| Crystal | Space group | System | Functional | Remark | Computed bandgap energy [eV] |
|---|---|---|---|---|---|
| SrTaH7 | #11 | external pressure of 3 GPa | HSEsol | - | 2.2 |
| Ca2Ag | #189 | - | DFT (r2SCAN) | - | 0.0 |
| Fe3In2B2 | #65 | AFM, alternating (100) planes | TM | - | 0.0 |
| Nb3Mn | #129 | - | hybrid DFT (HSE06) | not the ground state | 0.0 |